an isolated pair of neutral Ni and Cd atoms, lowest electronic state found, relative to the separate atoms
functional: scalar-relativistic LDA
remark: not checked against measurements
interaction potential at an internuclear distance of 0.3 Å: 8443.0 eV
interaction potential at an internuclear distance of 0.35 Å: 5675.7 eV
interaction potential at an internuclear distance of 0.4 Å: 3942.6 eV
interaction potential at an internuclear distance of 0.45 Å: 2839.6 eV
interaction potential at an internuclear distance of 0.5 Å: 2057.4 eV
interaction potential at an internuclear distance of 0.6 Å: 1075.7 eV

magnesium and hafnium co-doped GaN, hexagonal BN-like polymorph with planarity enforced, 12.5% and 12.5% of cation sites respectively, stress-free, Ga<sub>36</sub>Mg<sub>6</sub>Hf<sub>6</sub>N<sub>48</sub> SQS supercell, one configuration
functional: HSE06 on r2SCAN+rVV10 geometries
remark: this method missed its lab check
calculated band gap (counting any defect levels): 2.50 eV

the reaction SiHCl3* → SiCl3* + H* on Si-terminated Mo3Si(110)
functional: rev-vdW-DF2
remark: not checked against measurements
energy change of the surface reaction, each species adsorbed on its own: -0.91 eV

amorphous InGaZnO<sub>4</sub> generated with a cooling rate of 3 K/ps, Ga atom (neighbours O at 1.81, 1.81 and 1.87 Å; nearest metal Zn at 2.82 Å; 1.55 Å from the defect) with the most spin in its sphere at an O vacancy (charge +1; the missing O was bonded to 2 In, 1 Ga and 1 Zn; nearest metals Ga at 1.5 Å, Zn at 2.0 Å, In at 2.1 Å, In at 2.6 Å and Zn at 3.3 Å)
functional: HSE06 on r2SCAN geometries
remark: a learned potential made the glass; this form is never the stable one in HSE06
spin-up minus spin-down s-electron count in the atomic PAW sphere: 0.060 electrons
p-projected spin density integrated over the atomic PAW sphere: 0.081 electrons
d spin density integrated over the atom's PAW sphere: 0.013 electrons

cubic BAs (space group F-43m), Be<sub>B</sub>, defect charge of -1
functional: HSE06
d(Be–As) for the 4 closest As atoms: 2.12 angstrom
force constant k of the Be–As stretch (4 nearest As atoms): 8.8 eV/Å²

Ni<sub>4</sub>LuB (space group P6/mmm), crystal structure from r2SCAN
functional: r2SCAN
(ρ₀λ)_a, constant mean free path: 22.2 ×10⁻¹⁶ Ω m²
resistivity–mean free path product for transport along c, constant-λ approximation: 8.94 ×10⁻¹⁶ Ω m²
ρλ product (constant mean free path, from the direction-averaged conductivity): 14.9 ×10⁻¹⁶ Ω m²

second intermediate in the aqueous cleavage of the Si-Si bond of SiH2(OH)-Si(OH)3 (a cluster model of silicon) by OH⁻, 3 further explicit waters, etchant at 1 mol/L, associative path; at this point: with the bond broken and a new group on the center
functional: B3LYP-D4/C-PCM
distance between the central Si and the leaving Si: 4.061 angstrom

PtF<sub>5</sub> (space group P2<sub>1</sub>/c)
functional: rev-vdW-DF2
remark: open d shells are described poorly without a U
maximum phonon frequency without non-analytical term correction (NAC): 656 cm⁻¹
E<sub>ZPE</sub>: 0.055 eV per atom
S<sub>vib</sub> at 298 K per mole of formula units: 159.0 J/(mol K)

CuAl2 (space group I4/mcm), free-standing 0.57 nm thick (110) film, 5 atomic layers, both faces Al-terminated and cut 1.35 Å above the next Al layer, with 4.9 F atoms/nm² adsorbed in an ordered layer on the top face, 300 K, current along [001], by projection on atomic spheres
functional: r2SCAN
fraction of the ballistic conductance carried by the adsorbed F atoms: 3.4 %
G<sub>layer</sub>/G<sub>total</sub> (ballistic, layer 1 from the top, Al): 18.6 %
G<sub>layer</sub>/G<sub>total</sub> (ballistic, layer 2 from the top, Al): 6.2 %
G<sub>layer</sub>/G<sub>total</sub> (ballistic, layer 3 from the top, Cu): 41.7 %
G<sub>layer</sub>/G<sub>total</sub> (ballistic, layer 4 from the top, Al): 8.4 %
G<sub>layer</sub>/G<sub>total</sub> (ballistic, layer 5 from the top, Al): 21.8 %

a single Cu adatom on Rh(111), unreacted with the surface
functional: r2SCAN+rVV10
remark: this method missed its lab check; the slab's magnetism may be an artefact
adatom binding energy E<sub>b</sub>, free-atom reference (positive = bound): 3.45 eV

monoclinic HfO<sub>2</sub> (space group P2<sub>1</sub>/c), Re<sub>Hf</sub>, most stable geometry for each charge state
functional: r2SCAN
remark: not checked against measurements
defect relaxation volume in charge state +1 at E<sub>F</sub> = E<sub>VBM</sub>: -5.5 Å3
ΔV<sub>rel</sub> (q = +1, E<sub>F</sub> = E<sub>C</sub>): -4.6 Å3

Si(100)-(2×1), with one H on each dimer atom, band of the skeletal bend at Si bonded to C, two O and Si (mixed with the skeletal bend at CH2 bonded to two C; the lower in wavenumber of 2 such; one mode per cell) at the reacting site after the step Si-H* + Si(nPr)(OMe)3 → Si-Si(nPr)(OMe)2* + MeOH, 1.2 nm² cell
functional: r2SCAN+rVV10
remark: the product may have lower forms; less sure, as it couples to atoms that were held
relative weight of the specified vibration in the band: 43 %

ZrHfO<sub>4</sub> (space group Pc), V<sub>O</sub>-H<sub>i</sub> pair, polar orthorhombic phase, Hf and Zr in alternate (001) planes, charge -3, at a 3-fold site of O, C1 symmetry, local vibrational mode: the 2nd highest of 3
functional: r2SCAN
harmonic vibrational wavenumber: 1135 cm⁻¹
ω<sub>harm</sub> (96-site cell, 1 k-point): 1153 cm⁻¹
harmonic frequency with the defect's H replaced by D: 813 cm⁻¹

the gas-phase reaction TiH(OMe)3 → TiH(OMe)2 + OMe
functional: PBE0-D3(BJ)
Ti-L bond length in the reactant (L = leaving ligand, bound through O): 1.771 angstrom
sum of Wiberg-Mayer bond orders to the leaving ligand: 1.03
relaxed force constant of the breaking bond: 388 N/m
net Bader charge on the leaving group in the reactant: -0.57 e
D<sub>e</sub> (frozen fragment geometries): 461 kJ/mol

the reaction CH2N* → HCN* + H* on Si-terminated NbSi2(10-12)
functional: r2SCAN+rVV10//rev-vdW-DF2
remark: not checked against measurements; the surface itself rearranges
energy change of the surface reaction, each species adsorbed on its own: -0.01 eV

TiSi2 (space group Fddd), (010) surface, outer planes as cut: Ti/Si/Si/Ti at depths of 0.0/0.7/1.4/2.1 Å, axes: 4.8 × 8.3 × 8.5 Å
functional: RPBE//rev-vdW-DF2
remark: not checked against measurements
surface formation energy (at mid-range chemical potentials): 2.29 J/m²

HfSiO<sub>4</sub> glass, one triplet O2 molecule, at the bottleneck of one cell, ring of 1 Hf, 5 Si and 6 O atoms, centered 1.89 Å from the nearest atom of the unperturbed glass, shortest contact O–O 2.37 Å
functional: rev-vdW-DF2 on r2SCAN+rVV10 geometries
remark: not checked against measurements; a learned potential made the glass; the search can miss sites where the gas takes an electron or reacts
E<sub>TS</sub> − E<sub>gas</sub> for permeation (TS: highest point of the easiest path through the glass, gas: free-gas reference state): 1.50 eV
diffusion activation energy E<sub>D</sub> (maximum along the most favourable pathway through the glass, measured from the most stable site): 1.53 eV

polar orthorhombic ZrO<sub>2</sub> whose cation sites are 6.25% Gd and 3.12% Ce, with 1.56% of the O sites vacant to compensate, zero stress, single Zr<sub>29</sub>Gd<sub>2</sub>CeO<sub>63</sub> SQS, homogeneous polarization switching via Pbcm, O ions crossing the cation planes
functional: LDA
remark: not checked against measurements
ferroelectric switching barrier: 133.6 meV per formula unit
reaction energy of polarization switching, E<sub>final</sub> − E<sub>initial</sub>, without dopant rearrangement: 16.4 meV per formula unit
c-axis spontaneous polarization, half the polarization change on switching: 68.6 μC/cm2

NF<sub>3</sub> adsorbed on a β-Si<sub>3</sub>N<sub>4</sub>(0001) surface terminated with 6.0 OH nm⁻² and 6.0 NH nm⁻², molecularly adsorbed at 0.67 per nm²
functional: rev-vdW-DF2//r2SCAN+rVV10
remark: not checked against measurements; the surface is metastable, as it has a lower form
adsorption energy E<sub>ads</sub> (negative = exothermic): -0.18 eV

saddle point for Cl migration into the Si-terminated (111) surface of NiSi<sub>2</sub>, between the most stable adsorbed and absorbed (≤ 2.58 Å deep) states of Cl, at 2.0 atoms/nm²
functional: rev-vdW-DF2
remark: the saddle leads to a state with a displaced host atom
maximum host-atom displacement: 1.38 angstrom
elastic energy of the host crystal: 3.69 eV

gas-phase reaction Te(OMe)2 + H2O → Te(OH)(OMe) + MeOH
functional: CCSD(T)//PBE0-D3(BJ)
remark: not checked against measurements
reaction enthalpy at 298 K: 11.8 kJ/mol

outward transport of hydrogen atoms at the IrSi (011) facet terminated by silicon, axes b < a < c, the most weakly bound atom of an adsorbed layer of 10.2 H atoms/nm² (8 per cell), with the others left on the surface, from its most stable site 2.15 to 4.3 Å deep to that up to 2.15 Å deep
functional: rev-vdW-DF2
remark: not checked against measurements; a whole plane shifted sideways, so it may depend on the slab's size
effective barrier for the overall process, ZPE not included: 0.44 eV
shift in activation energy due to zero-point vibrations: 0.06 eV
rate prefactor ν at 300 °C: 6.3e+12 s⁻¹

gas-phase ion-pair formation e⁻ + WO(OMe) → WO⁻ + OCH3⁺ (rearranged) + e⁻
functional: ωB97M-V//ωB97X-D3(BJ)
remark: not checked against measurements
minimum energy thermochemically required for the reaction at 0 K: 10.47 eV

amorphous SiO<sub>2</sub> with 4.1 OH/nm², reaction O-[C8H11O2Si]* + Ru(EtCp)2 → O-Ru(EtCp)* + [C8H11O2Si]EtCp (Ru(EtCp)2 = bis(ethylcyclopentadienyl)ruthenium) at a full inhibitor layer of trimethoxy(phenyl)silane (bound by SiPh(OMe)3 + H* → SiC8H11O2* + CH4O; 2.1 per nm²), at a gas pressure of 10 Pa, in a 1.45 nm² simulation cell
functional: transition-state theory on optB88-vdW//r2SCAN+rVV10
remark: not checked against measurements; a higher saddle may lie on the way; from a constrained structure, not a true saddle; one patch of a glass that a learned potential made; the separated products may be too high; the slab has a lower form; with estimated vibrations
log10 of the site-normalized net reaction rate in s⁻¹ at 150 °C, with competing channels neglected: -38.1
log10 of the site-normalized net reaction rate in s⁻¹ at 250 °C, with competing channels neglected: -31.4
log10 of the site-normalized net reaction rate in s⁻¹ at 350 °C, with competing channels neglected: -26.9

bare W(110) versus amorphous Si3N4 with 4.3 NH2 and 4.3 NH per nm², initial uptake of methoxo(methyl)bis(methylcyclopentadienyl)hafnium after the inhibitor acetylacetone (enol) (100 Pa; a layer with a one-molecule gap in each cell wherever it stays), precursor at 10 Pa
functional: transition-state theory on optB88-vdW//r2SCAN+rVV10 (no better than guessing on published processes)
remark: r2SCAN+rVV10 missed its lab check on sticking probabilities; first steps on ideal surfaces, not a film's selectivity; one patch of a glass that a learned potential made; the limits are for a further step that takes 1 s or no time; the slab has a lower form; this approach missed its lab check on selectivity; uptake on W(110) may be too low
lower limit of log10 r<sub>uptake</sub>(W(110)) − log10 r<sub>uptake</sub>(Si<sub>3</sub>N<sub>4</sub>) at 150 °C: 3.6
lower limit of log10 r<sub>uptake</sub>(W(110)) − log10 r<sub>uptake</sub>(Si<sub>3</sub>N<sub>4</sub>) at 250 °C: 0.5
lower limit of log10 r<sub>uptake</sub>(W(110)) − log10 r<sub>uptake</sub>(Si<sub>3</sub>N<sub>4</sub>) at 350 °C: -1.6
upper bound for the uptake rate on W(110) relative to that on Si<sub>3</sub>N<sub>4</sub>, as log10, at 150 °C: 20.7
upper bound for the uptake rate on W(110) relative to that on Si<sub>3</sub>N<sub>4</sub>, as log10, at 250 °C: 13.5
upper bound for the uptake rate on W(110) relative to that on Si<sub>3</sub>N<sub>4</sub>, as log10, at 350 °C: 11.5

zinc-blende InP (space group F-43m), N on P's site next to a vacancy of P, charge +3, Cs symmetry, local vibrational mode: the 3rd highest of 3
functional: PBEsol at r2SCAN's lattice
ω<sub>harm</sub> (64-site cell, 1 k-point): 389 cm⁻¹

clean TiN(100) vs. amorphous Si<sub>3</sub>N<sub>4</sub> (4.3 NH<sub>2</sub>/nm², 4.3 NH/nm²), initial uptake of RuO4 after the inhibitor trichloro(propyl)silane (100 Pa; a full layer wherever it stays), precursor partial pressure 10 Pa
functional: transition-state theory on optB88-vdW//r2SCAN+rVV10 (no better than guessing on published processes)
remark: r2SCAN+rVV10 missed its lab check on sticking probabilities; first steps on ideal surfaces, not a film's selectivity; one patch of a glass that a learned potential made; the slab has a lower form; this approach missed its lab check on selectivity; uptake on Si3N4 may be too low; uptake on TiN(100) may be too high
orders of magnitude in uptake-rate ratio, TiN(100) over Si<sub>3</sub>N<sub>4</sub>, at 150 °C: 11.1
orders of magnitude in uptake-rate ratio, TiN(100) over Si<sub>3</sub>N<sub>4</sub>, at 250 °C: 9.7

Ir (space group Fm-3m), free-standing 0.77 nm thick (100) film, 4 atomic layers, with 6.7 F atoms/nm² adsorbed in an ordered layer on the top face, 300 K, current along [001]
functional: r2SCAN
remark: not checked against measurements
G<sub>ball</sub>/W: 15.3 G₀/nm
ballistic conductance per unit cross-sectional area: 1.54 ×10¹⁵ S/m²
bulk-normalized ballistic conductance per area: 0.763
conductivity relative to bulk at the same constant relaxation time: 0.426
fraction of the adsorbate-free film's ballistic conductance along the same lattice direction: 0.690

SiH<sub>2</sub>OC(CH<sub>3</sub>)(CHC(CH<sub>3</sub>)(O))* → SiHOC(CH<sub>3</sub>)(CHC(CH<sub>3</sub>)(O))* + H* on Co/Si-terminated CoSi(100)
functional: RPBE//rev-vdW-DF2
remark: not checked against measurements
energy change of the surface reaction, each species adsorbed on its own: 0.53 eV

isolated Cl⁰–Kr⁰ atom pair, lowest-energy electronic solution found, vs. two non-interacting atoms
functional: scalar-relativistic ωB97M-V
remark: not checked against measurements
interaction potential at an internuclear distance of 0.5 Å: 1202.5 eV
interaction potential at an internuclear distance of 0.6 Å: 678.1 eV
interaction potential at an internuclear distance of 0.7 Å: 419.9 eV
interaction potential at an internuclear distance of 0.8 Å: 276.5 eV
interaction potential at an internuclear distance of 0.9 Å: 186.3 eV
interaction potential at an internuclear distance of 1 Å: 125.6 eV

gaseous nitrosyl fluoride (FNO), F atom (bonded to N), isolated molecule
functional: r2SCAN ΔSCF on r2SCAN+rVV10 geometries
binding energy E<sub>b</sub> of the fluorine 1s level with respect to the vacuum level on a scale anchored to one measured peak: 691.83 eV
F 1s XPS chemical shift referenced to the F atom bonded to H in the free HF molecule: -2.48 eV
initial-state term of ΔE<sub>B</sub>(F 1s) relative to F attached to H in HF gas: 0.07 eV
electronic relaxation part of the fluorine 1s XPS shift, referenced to F attached to H in HF vapour: -2.55 eV

P42/nmc tetragonal HfO<sub>2</sub> containing 3.12% titanium on the metal sites, stress-free, Hf<sub>31</sub>TiO<sub>64</sub> SQS supercell, one configuration
functional: r2SCAN+rVV10
remark: not checked against measurements
Hill average of the bulk modulus, K<sub>H</sub>: 202 GPa
modulus of rigidity (Hill average): 55 GPa